First-principles data

compound & space group & system & theory & remark & result \\
\hline
monoclinic Ti$_{2}$ZrMoSe$_{8}$ & C2/m, monoclinic & - & r²SCAN & doubtful: it includes the strain energy of another functional's geometry & ΔH$_{f}$ -1.14 eV atom⁻¹ \\
cubic TiMn$_{4}$In & F$\bar{4}$3m, cubic & - & r2SCAN+rVV10 & doubtful & ΔH$_{f}$ -0.01 eV atom⁻¹ \\
VFeCo6 & P-6m2 & - & PET-OMat-S (machine-learned potential) & - & modulus of rigidity (Hill average) 104.4 GPa; Hill-averaged Young's modulus 259.7 GPa; elastic stiffness c11 327.3 GPa; elastic stiffness c12 117.1 GPa; elastic stiffness c13 73.12 GPa; elastic stiffness c33 341.1 GPa \\
tetragonal BaHgAsF & P4/nmm, tetragonal & P = 4.5 GPa & GGA-PBEsol & - & calculated energy band gap 0.00 eV \\
rhombohedral Mo$_{2}$Co$_{3}$Ag$_{2}$ & R3m, rhombohedral & - & GGA-PBEsol & - & electronic density of states near the Fermi level (within about 0.2 eV) 1.072 states/eV per atom; spin polarisation of the electronic states near the Fermi level -26.27 %; largest local spin magnetic moment μ$_{spin}$ 1.765 μB \\
tetragonal KAg$_{2}$PO$_{4}$ & I$\bar{4}$2m, tetragonal & - & MACE-MPA-0 (machine-learned potential) & without LO-TO splitting & maximum zone-center phonon frequency (no LO-TO splitting) 913 1/cm \\
triclinic Sr$_{10}$N$_{4}$SeS$_{3}$ & P1, triclinic & - & HSE03 & - & volume 25.4 Å3/atom \\
orthorhombic Pt$_{5}$Ag$_{3}$ & Amm2, orthorhombic & - & EAM (force field) & without LO-TO splitting & maximum zone-center phonon frequency (no LO-TO splitting) 204 1/cm \\
tetragonal NbW$_{3}$Co$_{8}$ & P$\bar{4}$m2, tetragonal & - & r²SCAN & - & calculated energy band gap 0.00 eV \\
rhombohedral Mn$_{2}$CrSiS$_{6}$ & R3, rhombohedral & - & HSE & - & electronic density of states near the Fermi level (within about 0.2 eV) 0.209 states/eV per atom; spin polarisation of the electronic states near the Fermi level 100 %; largest local spin magnetic moment μ$_{spin}$ 4.340 μB \\
MgSc3Au2 & P4/mmm & - & r²SCAN & - & ΔH$_{f}$ -0.61 eV atom⁻¹ \\
tetragonal Mn$_{7}$Pt & P4/mmm, tetragonal & - & GGA-PBEsol & not the ground state; doubtful & calculated energy band gap 0.00 eV \\